Computed values

When Gd2O2Se [P-3m1] is calculated with PBEsol, the net spin moment is 2.80 μ_B/atom.